Calculated properties

r2SCAN run on Ni4Au2Sn7, (001) surface slab, thickness: approx. 8 Å, indexing: ordered cell, substitution: In for outermost Sn finished: vacuum work function = 4.58 eV
HISS run on AgCd2AlSe4 (space group I-42m, no. 121) finished: calculated Eg (direct) = 2.231 eV
r2SCAN run on ZrGaSe (space group P4/nmm, no. 129), neutral Ga_i defect, 24-atom supercell, referenced to the pure elements finished: defect formation enthalpy ΔHf = 0.71 eV
PBEsol run on YB (space group Cmcm, no. 63), (100) surface, t_film = 5.3 Å finished: DOS near EF (about ±0.2 eV) = 0.770 states/eV per atom
r2SCAN run on HfZrTaS6, As_S defect (next to 1 Hf and 2 Zr) in a sheet, 1 out of 18 (remark: doubtful) finished: DOS near EF (about ±0.4 eV) = 0.305 states/eV per atom
PBEsol run on TbAg2Si2 (space group I4/mmm), neutral Tb vacancy, 25-atom cell, from the pure elements finished: defect formation enthalpy ΔHf = 4.13 eV
r2SCAN run on LiTiSi2O6 (space group C2/c), (001) surface, 7.4 Å film finished: surface energy σ = 1.72 J/m²
HSE06 run on HfSn2SiO8 (space group I-4m2, no. 119), Al_Si defect, 1 out of 4 finished: calculated maximum gap around the Fermi energy = 3.474 eV, calculated gap between the highest occupied and lowest unoccupied levels = 0.539 eV, total spin moment ms of the cell = 1 Bohr magnetons, largest local magnetic moment (spin contribution) = 0.220 Bohr magnetons